DFT results

Task: estimate the r2SCAN+rVV10 result for a free-standing (100) film of 8 cation layers cut from rock salt (Fm-3m) MgO (2×2 cell, with 2 H2O taken up on each face per 35 Å² cell) (remark: not checked against measurements).
Answer: surface stress along the 5.92 Å cell edge (tensile positive) 2.70 N/m, surface stress σ$_s$ perpendicular to the 5.92 Å cell vector (negative if compressive) 2.23 N/m and abs. shear surface stress (along the 5.92 Å cell axis) 0.00 N/m